First-principles data

At the r2SCAN meta-GGA level, AuLaN (space group P4/nmm, #129) shows a states at the Fermi level per eV per atom of its element (La 5d) of 0.10, a states at the Fermi level per eV per atom of its element (La 4f) of 0.047, a states at the Fermi level per eV per atom of its element (Au 5d) of 0.10 and a states at the Fermi level per eV per atom of its element (N 2p) of 0.29.
At the r2SCAN meta-GGA level, OY (space group R$\bar{3}$m, #166) shows a states at the Fermi level per eV per atom of its element (Y 4d) of 0.31 and a states at the Fermi level per eV per atom of its element (O 2p) of 0.013.
At the r2SCAN meta-GGA level, Rh$_5$SbY$_2$Zn$_2$ (space group P4/mbm, #127) shows a states at the Fermi level per eV per atom of its element (Y 4d) of 0.34, a states at the Fermi level per eV per atom of its element (Rh 4d) of 0.44, a states at the Fermi level per eV per atom of its element (Zn 3d) of 0.015, a states at the Fermi level per eV per atom of its element (Sb 5s) of 0.058 and a states at the Fermi level per eV per atom of its element (Sb 5p) of 0.36.
According to r2SCAN meta-GGA, Ag2Au3Zn4 (space group C2/m) has a states at the Fermi level per eV per atom of its element (Ag 4d) of 0.036, a states at the Fermi level per eV per atom of its element (Au 5d) of 0.061 and a states at the Fermi level per eV per atom of its element (Zn 3d) of 0.005.
According to r2SCAN+rVV10, BiSbU (space group P4/nmm, #129) has a states at the Fermi level per eV per atom of its element (U 6d) of 0.16, a states at the Fermi level per eV per atom of its element (U 5f) of 0.82, a states at the Fermi level per eV per atom of its element (Bi 6s) of 0.042, a states at the Fermi level per eV per atom of its element (Bi 6p) of 0.28, a states at the Fermi level per eV per atom of its element (Sb 5s) of 0.005 and a states at the Fermi level per eV per atom of its element (Sb 5p) of 0.18.
According to r2SCAN meta-GGA, Ag$_4$Ga$_3$Mg$_4$ (space group C2/m, #12) has a states at the Fermi level per eV per atom of its element (Ag 4d) of 0.037, a states at the Fermi level per eV per atom of its element (Ga 4s) of 0.065 and a states at the Fermi level per eV per atom of its element (Ga 4p) of 0.45.
According to r2SCAN meta-GGA, Pd$_8$Sb$_2$Ti (space group Immm, #71) has a states at the Fermi level per eV per atom of its element (Ti 3d) of 0.58, a states at the Fermi level per eV per atom of its element (Pd 4d) of 0.18, a states at the Fermi level per eV per atom of its element (Sb 5s) of 0.042 and a states at the Fermi level per eV per atom of its element (Sb 5p) of 0.38.
According to r2SCAN meta-GGA, FeTa (space group R$\bar{3}$m, #166) has a states at the Fermi level per eV per atom of its element (Ta 5d) of 0.77 and a states at the Fermi level per eV per atom of its element (Fe 3d) of 0.60.